Simulation summary

diamond (Fd-3m) with Sb on 0.781% of the C sites (1.4×10²¹ cm⁻³), periodic array of neutral dopants, at the undoped r2SCAN lattice, no spin-orbit coupling; DFT-r2SCAN (remark: not checked against measurements); number of free electrons per dopant 1
cubic ZnS (F-43m) with a 6.25% Cl fraction on the S sublattice (1.6×10²¹ cm⁻³), neutral dopants in a periodic supercell, undoped r2SCAN lattice parameters, without SOC; TASK on r2SCAN geometries (remark: not checked against measurements); number of free electrons per dopant 1
anatase TiO2 (I41/amd) with Ta on 3.12% of the Ti sites (9.1×10²⁰ cm⁻³), periodic array of neutral dopants, at the undoped r2SCAN lattice, no spin-orbit coupling; TASK on r2SCAN geometries (remark: not checked against measurements); number of free electrons per dopant 1
Al-doped Zn2SnO4 (P4122) with 3.12% of the Zn sites substituted (7.7×10²⁰ cm⁻³), r2SCAN cell dimensions of the dopant-free crystal, periodic neutral dopants on 6-coordinate sites with O ligands, spin-orbit effects excluded; TASK on r2SCAN geometries (remark: not checked against measurements); number of free electrons per dopant 1
rutile GeO2 (P42/mnm) with Ta on 2.08% of the Ge sites (7.5×10²⁰ cm⁻³), periodic array of neutral dopants, at the undoped r2SCAN lattice, no spin-orbit coupling; DFT-r2SCAN (remark: not checked against measurements; one dopant per cell can't show mixed charge states; dopant states pin the Fermi level, so the carrier count is an estimate); number of free electrons per dopant 0.27
2H-MoSe2 (space group P63/mmc) with Cl replacing 2.08% of the Se atoms (6.7×10²⁰ cm⁻³), bulk van der Waals crystal, ordered neutral dopants, lattice fixed at undoped-host r2SCAN+rVV10 values, 3m site, without spin-orbit coupling; HSE06 on r2SCAN+rVV10 geometries (remark: not checked against measurements; another form is close in energy, and other methods may prefer it; one dopant per cell can't show mixed charge states); number of free electrons per dopant 1
Ga_Zn-doped Zn2SnO4 (P4122) at 12.5% site fraction, 3.1×10²¹ Ga/cm³, dopants: neutral and periodic, site neighbors: 6 O, lattice: undoped r2SCAN, site symmetry: 2, SOC: off; DFT-r2SCAN (remark: not checked against measurements; another form is close in energy, and other methods may prefer it); number of free electrons per dopant 1
In2O3 (Ia-3) with I on 4.17% of the O sites (1.9×10²¹ cm⁻³), periodic array of neutral dopants, at the undoped r2SCAN lattice, no spin-orbit coupling; LAK on r2SCAN geometries (remark: not checked against measurements); number of free electrons per dopant 1
anatase TiO2 (I41/amd) containing 9.1×10²⁰ cm⁻³ substitutional H on O sites (1.56% site fraction), neutral dopants in a periodic supercell, undoped r2SCAN lattice parameters, without SOC; TASK on r2SCAN geometries (remark: not checked against measurements); number of free electrons per dopant 1
GaN (P63mc) at a doping level of 1.2×10²¹ cm⁻³ (2.78% substitution of Ga by Hf), neutral dopants in a periodic supercell, undoped r2SCAN lattice parameters, without SOC; HSE06 on r2SCAN geometries (remark: not checked against measurements); number of free electrons per dopant 1; calculated band gap of the undoped host 3.199 eV